Calculated properties

At the HSE06 hybrid DFT level, ordered Ta₀.₂₅Nb₀.₇₅As [C2] shows a ΔE_mix vs. I41md TaAs and I41md NbAs of -1.702 meV per atom.